crystal  case  functional  E_vac − E_VBM [eV]
MoO2Br2  Cl substituting for O (site 2 of 2) in a sheet, 25% Cl  r2SCAN  6.12